Computed values

At the PBEsol (partly with r2SCAN force constants) + T-matrix and Boltzmann transport level, Pt at the C position (PtC) in 3C-SiC (space group F-43m, #216) (neutral, 1e20 defects/cm³, 300 K, relaxation-time approximation) (remark: the same calculation in r2SCAN missed its lab check; from a small supercell, whose images affect the defect strongly) shows a phonon frequency (below which 50% of the heat is carried) of 5.8 THz and a phonon mean free path (below which 50% of the heat is carried) of 93 nm.